DFT results

* gaseous bis(bis(trimethylsilyl)amido)germanium (Ge(hmds)2), Ge atom (bonded to 2 N), isolated molecule: r²SCAN+rVV10 bond length Ge-N 1.88 Å